DFT results

Cu3LaS3 (space group R-3, no. 148), Bi at the S position, on 1 of 12 sublattice sites by DFT (PBEsol) -> calculated maximum gap around the Fermi energy 0.606 eV, calculated electronic gap between occupied and empty levels 0.000 eV
In5CsS8 (space group C2/m, no. 12), Cl at the S position (site 3 of 4), with 12.5% chlorine by hybrid DFT (HSE06) -> calculated maximum gap around the Fermi energy 1.808 eV, calculated electronic gap between occupied and empty levels 0.000 eV